| compound | space group | system | functional | remark | result |
|---|---|---|---|---|---|
| bare Cu(111) substrate | - | ordered monolayer of the phosphonic acid C6H7O3P (R-PO(OH)2 → RPO3* + H2, R = phenyl), molecular coverage 5.21 nm⁻², 2 per periodic cell | r²SCAN+rVV10 on rev-vdW-DF2 geometries | this kind of calculation missed its lab check; such changes were mostly too negative; includes a rearrangement of the surface; without spin, though the layer may be magnetic | work function shift ΔΦ on coating -0.90 eV |
| gas-phase reaction Sn(hmds)2 → Sn(hmds) + hmds | - | hmds: bis(trimethylsilyl)amido | a collision-limit estimate on r²SCAN-D4//PBE0-D3(BJ) | not checked against measurements | upper limit of log10 k∞ (k∞ in s⁻¹) at 200 °C -11.0; upper limit of log10 k∞ (k∞ in s⁻¹) at 300 °C -5.1; upper limit of log10 k∞ (k∞ in s⁻¹) at 400 °C -1.0 |
| hydroxylated (-111) face of monoclinic-phase HfO2 bearing 2.3 terminal and 2.3 bridging OH groups per square nanometer | - | S atom (bonded to H and C, and to Hf of the surface; donating an H bond to O) of intact adsorbed MeSH, coverage = 0.76/nm2 | HSE06 ΔSCF on r²SCAN+rVV10 geometries | not checked against measurements | core-level S 2p3/2 binding-energy shift (relative to S bonded to H and C in gaseous MeSH) -0.99 eV |
| AlN(10-10) with NH2 and H coadsorbed one per site on all first-layer Al and N atoms respectively | - | band of the C-H stretch of CH3 bonded to N (the 3rd highest in wavenumber of 3 such; one mode per cell) at the reacting site after the step N-H* + Hf(NMe2)4 → N-Hf(NMe2)3* + HNMe2, cell area 0.9 nm² | DFT-PBEsol | the product may have lower forms | average interatomic distance in the bonds that stretch 1.115 Å |
| gaseous 1,3-C4F6 | - | name: hexafluoro-1,3-butadiene | ωB97M-V//ωB97X-D3(BJ) | not checked against measurements | anion VDE 1.84 eV |
| amorphous Si3N4 with 4.3 NH2 and 4.3 NH per 100 Å² of surface | - | bis(acetylacetonato)dioxomolybdenum adsorbed, 2.33 nm² supercell | r²SCAN+rVV10 | one patch of a glass that a learned potential made; the slab has a lower form | minimum O(molecule)–H(surface) distance 2.16 Å; net charge of the adsorbed molecule by Bader charge analysis -0.04 e |
| gas-phase oxidative addition Ir(C2H4)Cp + CH3OH → IrH(C2H4)(CH3O)Cp | - | - | r²SCAN-D4//ωB97X-D3(BJ) | the same calculation in ωB97M-V missed its lab check on transition metals' reaction enthalpies | reaction enthalpy ΔHr (298 K) -108.7 kJ mol⁻¹ |
| OH-terminated amorphous SiO2 (4.1 OH nm⁻²) | - | band of the Si-O stretch of O bonded to two Si (mixed with the O-Si stretch of SiH3 bonded to O; one mode per cell) at the reacting site after the step O-H* + SiH3(NiPr2) → O-SiH3* + HNiPr2, cell area 1.5 nm² | DFT-PBEsol | not checked against measurements; one small patch, and a learned potential made the glass; the product may have lower forms; rough, from few k-points | IR intensity per cell summed over both in-plane directions 380 km/mol |
| the gas-phase dissociative ionization e⁻ + Sn(GeH3)Cl3 → SnCl3⁺ + GeH3 + 2 e⁻ | - | - | r²SCAN-D4//ωB97X-D3(BJ) | not checked against measurements | 0 K thermochemical threshold energy 11.25 eV |
| gas-phase abstraction from Zn(C2H5)2 by OH to form Zn(C2H4)(C2H5) and H2O | - | - | r²SCAN-D4//ωB97X-D3(BJ) | the same calculation in ωB97M-V missed its lab check on activation energies; the saddle lies below the separated products | Δ‡H at 298 K (doublet PES, referenced to separated reactants) -117.9 kJ mol⁻¹ |
| gaseous Mo(EtCp)2 | - | name: bis(ethylcyclopentadienyl)molybdenum | B2GP-PLYP-D3(BJ)//ωB97X-D3(BJ) | - | ionisation energy (vertical) 5.82 eV |
| B33 HfPt | Cmcm | r2SCAN structure, axes a < c < b | PBEsol + Boltzmann transport with a constant relaxation time | the same calculation in r2SCAN missed its lab check on Hall coefficients for a constant mean free path; the lattice has imaginary phonons at 295 K in one or more functionals | ordinary Hall coefficient for B ∥ a and ωcτ ≪ 1 at 295 K (RH < 0 for electrons) -6.41 ×10⁻¹⁰ m³/C; initial slope dρ_H/dB of the ordinary Hall resistivity for B ∥ b at 295 K (negative if electron-like) -2.15 ×10⁻¹⁰ m³/C; RH (ordinary, B → 0, B ∥ c, T = 295 K, negative if electron-like) -2.44 ×10⁻¹⁰ m³/C; direction-averaged ordinary low-field Hall coefficient RH at 295 K (negative for electrons) -3.67 ×10⁻¹⁰ m³/C |